Computed values

Compound	Symmetry	System	Functional	Remark	Surface energy [J/m2]
orthorhombic Ti₃Ir	Immm, orthorhombic	(010) slab, d_slab = 6.6 Å	DFT-HSE06	doubtful: it includes the strain energy of another functional's geometry	2.34
tetragonal Ti₂Ge	I4/mcm, tetragonal	(101) slab, d_slab = 15.6 Å	HISS	doubtful: it includes the strain energy of another functional's geometry	2.07
tetragonal Fe₇Ir	I4/mmm, tetragonal	(100) slab, d_slab = 4.0 Å	DFT-HSE06	doubtful: it includes the strain energy of another functional's geometry	2.27
CaAuAs	P63mc	(11-20) surface, 8.8 Å film	PET-OMAD-S (machine-learned potential)	-	0.88
rhombohedral V₂Mo₂Al₃	R-3m, rhombohedral	(0001) slab, d_slab = 6.1 Å	DFT-r2SCAN	-	2.25
Zr2NiAsP	P63/mmc	(11-20) surface, 3.8 Å film	BEEF-vdW	doubtful: it includes the strain energy of another functional's geometry	1.58
tetragonal Pt₂Ag₃	I4/mmm, tetragonal	(001) slab, d_slab = 10.3 Å	SevenNet-l3i5 (machine-learned potential)	-	1.20
EuOF	R-3m	(0001) surface, 12.8 Å film	BEEF-vdW	doubtful: it includes the strain energy of another functional's geometry	0.80
K2CdSbH	P21/m	(010) surface, 7.2 Å film	BLYP+D3	doubtful: it includes the strain energy of another functional's geometry	0.46
Na3BiO4	P2/c	(010) surface, 13.4 Å film	SevenNet-0 (machine-learned potential)	-	0.55
monoclinic Hf₂PdSi₂	C2/m, monoclinic	(100) slab, d_slab = 17.9 Å	DFT-HSE06	doubtful: it includes the strain energy of another functional's geometry	2.18
tetragonal Ru₂Co₂CuAl₅	P4/mmm, tetragonal	(110) slab, d_slab = 6.3 Å	MACE-MPA-0 (machine-learned potential)	-	1.89
tetragonal Ir₅CoAl₄	P4/mmm, tetragonal	(110) slab, d_slab = 6.3 Å	HISS	doubtful: it includes the strain energy of another functional's geometry	2.72
triclinic Na₃LiWO₅	P-1, triclinic	(110) slab, d_slab = 8.7 Å	DFT-r2SCAN	-	0.52
monoclinic ordered In₀.₅Al₀.₅Se	Cc, monoclinic	(010) slab, d_slab = 4.3 Å	PET-OMAD-S (machine-learned potential)	-	0.37
alpha-magnesium sesquicarbide	-	(001) slab, d_slab = 3.7 Å	HISS	doubtful: it includes the strain energy of another functional's geometry	1.01
cubic NbGe	P2₁3, cubic	(001) slab, d_slab = 15.3 Å	r²SCAN+SOC	-	1.78
trigonal MgZn₃S₃Se	P3m1, trigonal	(11-20) slab, d_slab = 5.8 Å	DFT-PBEsol	-	0.52
Ta2Se3	P21/m	(110) surface, 5.9 Å film	r²SCAN+SOC	doubtful: it includes the strain energy of another functional's geometry	0.34
Hf2Zr2NbN5	Imm2	(010) surface, 4.5 Å film	PET-OMAD-S (machine-learned potential)	-	1.33
cubic BaPtGa	P2₁3, cubic	(001) slab, d_slab = 10.2 Å	PET-OMat-S (machine-learned potential)	-	0.62
trigonal Ti₃Pd₄In₂	P-3m1, trigonal	(10-10) slab, d_slab = 11.5 Å	DFT-r2SCAN	-	1.58
NaAcPb2S4	I4/mmm	(100) surface, 5.9 Å film	DFT-r2SCAN	-	0.28
tetragonal SrAg₂GaS₄	I-42m, tetragonal	(100) slab, d_slab = 16.8 Å	DFT-r2SCAN	doubtful: the cells may differ in a second way, such as a distortion that only some of them made, so their differences needn't come from the stated change	0.46
In2F3	C2/m	(010) surface, 8.6 Å film	DFT-r2SCAN	-	0.31
rhombohedral Rh₃Ga₂Al₂	R-3m, rhombohedral	(0001) slab, d_slab = 13.5 Å	HISS+SOC	doubtful: it includes the strain energy of another functional's geometry	1.33
tetragonal WRh	P4/mmm, tetragonal	(101) slab, d_slab = 8.9 Å	DFT-r2SCAN	-	2.80
Fe2Al	I4/mmm	(101) surface, 13.6 Å film	HISS	doubtful: it includes the strain energy of another functional's geometry	1.81
tetragonal LaCu₂	I4₁/amd, tetragonal	(100) slab, d_slab = 11.9 Å	DFT-PBEsol	-	1.20
monoclinic TaNbNi₂Al₄	Cm, monoclinic	(010) slab, d_slab = 5.6 Å	DFT-PBEsol	-	2.07
tetragonal Zr₄Zn₃Al	P4/mmm, tetragonal	(110) slab, d_slab = 6.5 Å	DFT-HSE06	doubtful: it includes the strain energy of another functional's geometry	1.74
orthorhombic BaBi₂O₆	Fddd, orthorhombic	(010) slab, d_slab = 4.0 Å	MACE-MPA-0 (machine-learned potential)	-	0.57